Within r2SCAN ΔSCF on r2SCAN+rVV10 geometries, a surface Ni atom (bonded to 5 Si, and to W of the adsorbate; 0.1 Å below the adsorbate-free surface's top heavy atom) beside reacted WCl6 (split into Cl4W (on Ni and Si) and 2 × Cl (on Si)) on bare NiSi(010), in the setting Pnma, whose b is the shortest axis (coverage 0.89 per nm²) (remark: its lab check passed, but had no case like this; the thin slab distorts; the surface is metastable, as it has a lower form; other products may be lower) is found to have a Ni 2p3/2 core-level shift with respect to the substrate line of -0.51 eV, an initial-state contribution to the Ni 2p3/2 core-level shift relative to the substrate peak of -0.38 eV and a core-hole screening contribution to the Ni 2p3/2 BE shift relative to the substrate signal of -0.13 eV.